Computed values

tetragonal CaNi4Sn2(101) slab (I4/mcm, no. 140), without spin polarization
functional: r2SCAN meta-GGA
work function: 3.95 eV

B19 VPt (Pmma), (011) surface
functional: r2SCAN meta-GGA
work function: 4.63 eV